Computed values

* YFeIn4 (Cmcm): r²SCAN shortest Fe–In distance 2.66 Å, In–In nearest-neighbor distance 3.04 Å, shortest Y–Fe distance 3.22 Å
* ScZr4In5 (#123): r²SCAN shortest Zr–In distance 3.13 Å, shortest Sc–In distance 3.14 Å
* MgV4Sb2(PO4)6 (C2): r2SCAN+U shortest P–O distance 1.48 Å, shortest V–O distance 1.88 Å, shortest Mg–O distance 2.13 Å, shortest Sb–O distance 2.13 Å
* BaMnH2Cl8 (#12): r2SCAN+U+rVV10 shortest H–Cl distance 1.39 Å, shortest Mn–Cl distance 2.28 Å, shortest Ba–Cl distance 3.05 Å
* CsRbK2V2O7 (#12): r²SCAN shortest V–O distance 1.68 Å, shortest Rb–O distance 2.75 Å, shortest K–O distance 2.86 Å, shortest Cs–O distance 2.90 Å
* MnCu2Au2 (C2/m): r²SCAN shortest Cu–Au distance 2.67 Å, shortest Mn–Au distance 2.69 Å
* VFe4Ir (C2/m): r²SCAN Fe–Fe nearest-neighbor distance 2.47 Å, shortest V–Fe distance 2.55 Å, shortest Fe–Ir distance 2.57 Å
* LiGaHfCl6 (#163): r2SCAN+rVV10 shortest Hf–Cl distance 2.46 Å, shortest Li–Cl distance 2.54 Å, shortest Ga–Cl distance 2.95 Å
* Na2Ca2NpO6 (C2/m): r²SCAN shortest Np–O distance 2.04 Å, shortest Ca–O distance 2.30 Å, shortest Na–O distance 2.46 Å
* Sr8InSn2 (C2/m): r²SCAN shortest Sr–Sn distance 3.35 Å, shortest Sr–In distance 3.43 Å
* Mg2AgAl3 (R-3m): r²SCAN shortest Ag–Al distance 2.66 Å, shortest Mg–Al distance 3.12 Å
* BaSrIn (#107): r²SCAN shortest Sr–In distance 3.47 Å, shortest Ba–In distance 3.67 Å
* FePt6Zn (#123): r²SCAN shortest Fe–Pt distance 2.73 Å, Pt–Pt nearest-neighbor distance 2.73 Å, shortest Pt–Zn distance 2.75 Å
* BaMg2RuGa (#123): r²SCAN shortest Ru–Ga distance 2.45 Å, shortest Mg–Ru distance 2.54 Å, shortest Ba–Mg distance 3.53 Å
* Ag2F3 (#167): r²SCAN shortest Ag–F distance 2.28 Å
* C13H7ClN2O2 (#2): r2SCAN+rVV10 shortest C–H distance 1.08 Å, shortest C–O distance 1.21 Å, shortest C–N distance 1.33 Å, C–C nearest-neighbor distance 1.38 Å, shortest C–Cl distance 1.73 Å
* CrAl5 (#167): r²SCAN shortest Cr–Al distance 2.70 Å, Al–Al nearest-neighbor distance 2.71 Å
* K2CrO3 (#15): r2SCAN+U shortest Cr–O distance 1.74 Å, shortest K–O distance 2.65 Å
* PbGaIO6 (#149): r²SCAN shortest I–O distance 1.89 Å, shortest Ga–O distance 1.98 Å, shortest Pb–O distance 2.55 Å
* Ag2GaCl6 (#15): r2SCAN+rVV10 shortest Ga–Cl distance 2.16 Å, shortest Ag–Cl distance 2.53 Å
* Y2Co2In3 (#12): r²SCAN shortest Co–In distance 2.61 Å, shortest Y–Co distance 2.95 Å
* RbPbMgCl6 (#163): r2SCAN+rVV10 shortest Mg–Cl distance 2.51 Å, shortest Pb–Cl distance 2.71 Å, shortest Rb–Cl distance 3.24 Å
* C11H10BrN3O (P-1): r2SCAN+rVV10 shortest C–H distance 1.08 Å, shortest C–O distance 1.23 Å, N–N nearest-neighbor distance 1.29 Å, shortest C–N distance 1.35 Å, C–C nearest-neighbor distance 1.39 Å, shortest C–Br distance 1.90 Å
* K3LiAuO4 (C2/c): r²SCAN shortest Li–O distance 1.91 Å, shortest Au–O distance 1.98 Å, shortest K–O distance 2.68 Å